When tetragonal Ti2CoIr2CuGa2 (space group P-4m2, #115) is calculated with vdW-DF-cx, the magnetization M is 0.15 μ_B/atom.
We ran HSE06 on orthorhombic NbRuMo4 (space group Cmm2, #35) and found that its magnetization M is 0.22 μ_B/atom.
We ran HISS on orthorhombic Fe2Zn2OTe3 (space group C222, #21) (remark: doubtful: it relaxed to a cell whose proportions differ from the given one's by over 8%) and found that its magnetization M is 0.00 μ_B/atom.
We ran r²SCAN+rVV10 on L12 Ni3In (+1% uniaxial strain parallel to [110]) and found that its magnetization M is 0.23 μ_B/atom.
We ran r2SCAN on trigonal MnNiPdSe6 (space group P312, #149) (remark: not the ground state) and found that its magnetization M is 0.34 μ_B/atom.
We ran PBEsol on tetragonal PtCo2Al (space group I-4m2, #119) and found that its magnetization M is 0.68 μ_B/atom.
When wolframite-type nickel(II) molybdate (space group P2/c, #13) (biaxially strained by -2% in the (001) plane) is calculated with r2SCAN (remark: not the ground state), the magnetization M is 0.33 μ_B/atom.
Measurements on LaFeO3 (orthorhombic perovskite, Pnma) find a saturation moment per atom of 0.0088 μB (single crystal, in a saturating field, weak ferromagnetic moment of canted antiferromagnet, bulk). We ran BEEF-vdW on orthorhombic lanthanum iron oxide (LaFeO3) (space group Imma, #74) and found that its magnetization M is 0.72 μ_B/atom.